First-principles data

Within r²SCAN, YAl2N3(10-10) in P-3m1 (film 13.4 angstroms in thickness) is found to have an ionisation energy of 2.24 eV.
MgCdZnO3(11-20) in P3m1 (film 7.8 angstroms in thickness) was studied in r²SCAN, where its ionisation energy equals 5.99 eV.